formula, space group, theory, remark, ΔH_mix relative to BeSnSb2 (I-42d) and BePbSb2 (I-42d) [meV/atom]
Be2SnPbSb4, No. 82, DFT-HSE06, doubtful: it includes the strain energy of another functional's geometry, 1.061